DFT results

Q: What does DFT-PBEsol give for a (101)-oriented BaFe2Se4 surface [I4/m] (12.9 Å thin film) (remark: not the ground state; doubtful)?
A: The surface formation energy is 0.79 J/m².

Task: estimate the DFT-PBEsol result for the (001) surface of Pd6CuGa5 [P2/m] (12.3 Å film).
Answer: surface formation energy 1.11 J/m²

Task: estimate the DFT-PBEsol result for a (010)-oriented NbPtGe surface [P2_1/m] (3.9 Å thin film).
Answer: surface formation energy 1.89 J/m²

Task: estimate the PET-OMAD-S (machine-learned potential) result for a (100)-oriented Ag2GeS3 surface [Imm2] (5.7 Å thin film).
Answer: surface formation energy 0.32 J/m²